## chlorinated monoclinic HfO2(-111), with 2.3 terminal Cl and 6.9 bridging Cl per nm², recoil ejection of Cl from the surface, kick 25° from the outward normal at a random open azimuth to the Cl atom, which has 1 Cl-Hf bond to the surface and is outermost, 1.31 nm² cell at 0 K, one trajectory after a recoil of 6.091 eV
r2SCAN molecular dynamics results
remark: the fragment may still share charge with the slab where its flight was stopped
greatest force pulling the Cl back: 2.09 eV/Å
rise of the Cl at the greatest force: 0.63 Å
angle of its flight from the normal (as the Cl comes clear): 39 degrees
kinetic energy of its lateral motion (as the Cl comes clear): 0.82 eV
kinetic energy of the slab (as the Cl comes clear): 0.39 eV
largest displacement in the slab (as the Cl comes clear): 0.41 Å